Computed values

At the r²SCAN level, MgHfAu6 [C2/m] shows a plasma frequency of 4.51 eV, a rms Fermi velocity of 6.57 ×10⁵ m/s, a resistivity times mean free path of 17.3 ×10⁻¹⁶ Ω m², a lowest plasma frequency of 3.73 eV, a highest plasma frequency of 5.18 eV and a resistivity times mean free path along best axis of 13.6 ×10⁻¹⁶ Ω m².
At the r2SCAN+rVV10 level, monoclinic MnSnSe3 [P2_1/m] shows a states at Fermi level with spin-orbit coupling of 0.35 per eV per atom.